Calculations on MoO(CH2CHCH2) adsorbed on Mo(321) with rev-vdW-DF2 yield a shortest bond between an Mo atom of the adsorbate and an Mo atom of the surface of 2.48 Å, a minimum adsorbate–surface C–Mo distance of 2.17 Å, a minimum adsorbate–surface H–Mo distance of 2.15 Å, a minimum adsorbate–surface O–Mo distance of 2.01 Å, a Mo–C bond length in the adsorbate of 2.26 Å and a maximum C-C bond length within the adsorbate of 1.51 Å.